Computed values

crystal & symmetry & theory & calculated band-gap energy [eV] \\
\hline
SrGaGeH & P3m1 & GGA-PBEsol & 0.41 \\